Calculated properties

formula; symmetry; method; remark; bulk elastic modulus [GPa]
In5NAsP2Sb; Pm; PET-OMAD-S (machine-learned potential); -; 61
Cu3Ag5; I4mm; MACE-MPA-0 (machine-learned potential); -; 94
Sn4Pb4Se2Te5S; C2/m; PET-OMAD-S (machine-learned potential); -; 48
Sr3MgPd3; Cmcm; PET-MAD-S 1.6 (machine-learned potential); -; 47
Cu2NiCo; P3m1; EAM (force field); -; 142
HgBiAs; P3m1; PET-OMat-S (machine-learned potential); doubtful: it relaxed to a cell whose proportions differ from the given one's by over 8%; 27
Ni5Fe4Mn; P4/m; MACE-MPA-0 (machine-learned potential); -; 170
SrAl2S2Se2; Cccm; PBEsol; -; 38
Y2S2Se; Immm; PBEsol; -; 54
PbSnSi4Ge6; C2; GFN1-xTB (tight binding); -; 71
Rb2SrSe2O8; R-3m; MACE-MPA-0 (machine-learned potential); -; 31
ZnPtSr; Pnma; PBEsol; -; 76